Calculated properties

PBE predicts that ordered Sn$_{0.5}$Ge$_{0.5}$ in P6$_{3}$mc, hexagonal has a relative energy vs. the P2/c polymorph of -115.6 meV per atom.